Formula, Space group, Case, Theory, Remark, Distance between the Si-N neighbours that the load stretches most (at 24% compressive strain) [Å], Distance between the Si-N neighbours that the load stretches most (at 25% compressive strain) [Å], Distance between the Si-N neighbours that the load stretches most (at 25.5% compressive strain) [Å]
trisilicon tetranitride (Si3N4), P63/m, "beta-Si3N4 structure type, [0001] compression test, cell otherwise relaxed", DFT (r2SCAN), past the first instability in r2SCAN, 1.735, 1.749, 1.753